Computed values

- ordered Hg₀.₅Zn₀.₅Se₀.₅Te₀.₅ [R3m, No. 160]: vdW-DF-cx lowest optical phonon at the zone centre (negative if imaginary) 22.46 cm⁻¹
- ordered W₀.₅Mo₀.₅S₂, two-dimensional (2D) nanosheet, εyy = +3%, other strain components zero, y in-plane and ⊥ shortest lattice vector: DFT (PBEsol) lowest optical phonon at the zone centre (negative if imaginary) 137.2 cm⁻¹
- ordered AlP₀.₂₅As₀.₅Sb₀.₂₅ [R3m, No. 160]: r2SCAN meta-GGA lowest optical phonon at the zone centre (negative if imaginary) 53.57 cm⁻¹
- PbZnNb₄C₂ [P6̄m2, No. 187]: MACE-MPA-0 (machine-learned potential) lowest optical phonon at the zone centre (negative if imaginary) 47.57 cm⁻¹